Computed values

r2SCAN predicts that a tin-on-aluminum substitution (Sn(Al)) in fluorite-type platinum dialuminide (space group Fm3̄m, No. 225) (1 in every 16 substituted) (remark: doubtful: it includes the strain energy of another functional's geometry) has a ΔE_sub of 0.87 eV.

rSCAN gives Al substituting for B in hexagonal ReB2 (space group P63/mmc) (1 in 16) (remark: doubtful: it includes the strain energy of another functional's geometry) a ΔE_sub of 3.23 eV.

PET-MAD-S 1.6 (machine-learned potential) gives a rhodium-on-copper substitution (Rh(Cu)) in TiCuAl₃ (space group P3m1, No. 156) (1 in every 6 substituted) a ΔE_sub of -1.39 eV.

RPBE gives a phosphorus-on-carbon substitution (P(C)) (site 6 of 6) in ZrSiC₂ (space group P3m1, No. 156) (1 in every 18 substituted) (remark: doubtful: it includes the strain energy of another functional's geometry) a ΔE_sub of -0.84 eV.

PET-OMat-S+D3(BJ) (machine-learned potential) predicts that a lead-on-gallium substitution (Pb(Ga)) (site 2 of 3) in In₃Ga₃Al₂As₈ (space group P3m1, No. 156) (1 in every 9 substituted) has a ΔE_sub of 1.24 eV.

RPBE predicts that a lithium-on-zinc substitution (Li(Zn)) (site 2 of 5) in HgZn₅SeTe₅ (space group P3m1, No. 156) (1 in every 15 substituted) (remark: doubtful: it includes the strain energy of another functional's geometry) has a ΔE_sub of -0.73 eV.

SevenNet-0+D3(BJ) (machine-learned potential) predicts that a fluorine-on-oxygen substitution (F(O)) (6-fold site) in A-type yttria (1-in-18 doping, with +1% equibiaxial strain parallel to (0001)) has a ΔE_sub of 0.47 eV.

MACE-MPA-0 (machine-learned potential) gives a hafnium-on-silicon substitution (Hf(Si)) in B2 SiRu (1 in every 16 substituted) a ΔE_sub of -0.68 eV.

optB88-vdW gives P substituting for Ge in GeSi4C (space group P3m1) (1 in 4) (remark: doubtful: it includes the strain energy of another functional's geometry) a ΔE_sub of 1.04 eV.

PBE gives a selenium-on-sulfur substitution (Se(S)) in nickel(II) sulfide (space group P3̄m1, No. 164) (1 in every 18 substituted) a ΔE_sub of 0.15 eV.

PBE gives Ta substituting for Zr in ZrCoNiSi2 (space group I-4m2) (1 in 5) (remark: doubtful: it includes the strain energy of another functional's geometry) a ΔE_sub of 1.66 eV.

LDA predicts that Te substituting for As in Al3PAs2 (space group Imm2) (1 in 10) (remark: doubtful: it includes the strain energy of another functional's geometry) has a ΔE_sub of 1.05 eV.

PBEsol gives a chlorine-on-oxygen substitution (Cl(O)) (4-fold site) in hexagonal lanthana (space group P3̄m1, No. 164) (1 in every 18 substituted) a ΔE_sub of 4.57 eV.

PBE gives an aluminum-on-tin substitution (Al(Sn)) (next to 3 Si and 1 Sn) in Sn₂Ge₃Si₃ (space group P1, No. 1) (1 in every 8 substituted) a ΔE_sub of 0.17 eV.

PBEsol gives In substituting for Cd in Cd2AsP3 (space group C2) (1 in 8) a ΔE_sub of 0.44 eV.

PBEsol predicts that a silicon-on-gallium substitution (Si(Ga)) in YTi₂Ga₄ (space group I4/mmm, No. 139) (1 in every 16 substituted) (remark: doubtful: it includes the strain energy of another functional's geometry) has a ΔE_sub of -0.23 eV.

PBE gives a gallium-on-zinc substitution (Ga(Zn)) in CaZn₂Sb₂ (space group P3̄m1, No. 164) (1 in every 12 substituted) a ΔE_sub of 0.51 eV.

PBEsol gives a cadmium-on-aluminum substitution (Cd(Al)) in PtCuAl₄ (space group I422, No. 97) (1 in every 16 substituted) (remark: doubtful: it includes the strain energy of another functional's geometry) a ΔE_sub of 0.65 eV.

PBE gives Zr substituting for Ti in TiSi (space group Cmmm) (1 in 16) a ΔE_sub of 0.14 eV.

r2SCAN gives Cl substituting for Se in antifluorite Li2Se (space group Fm-3m) (1 in 16) a ΔE_sub of 1.61 eV.

PBE predicts that a carbon-on-nitrogen substitution (C(N)) (site 1 of 3) in Al₄N₃P (space group Pm, No. 6) (1 in every 12, with +1.5% equibiaxial strain parallel to (001) in the ordered crystal's frame) has a ΔE_sub of 2.84 eV.

PET-OMat-S (machine-learned potential) gives a tungsten-on-zirconium substitution (W(Zr)) in HfZrN₂ (space group P4/mmm, No. 123) (1-in-8 doping, with -0.8% equibiaxial strain parallel to (001)) a ΔE_sub of 3.58 eV.

AM05 gives Ga substituting for Ge in Li2PbGeS4 (space group I-42m) (1 in 4) a ΔE_sub of 0.49 eV.

r2SCAN+rVV10 predicts that an iron-on-aluminum substitution (Fe(Al)) in Li₃Al₂ (space group R3̄m, No. 166) (+1% biaxial strain in the (0001) plane (cubic {111}), 1 in 14 substituted) (remark: doubtful: it includes the strain energy of another functional's geometry) has a ΔE_sub of 1.57 eV.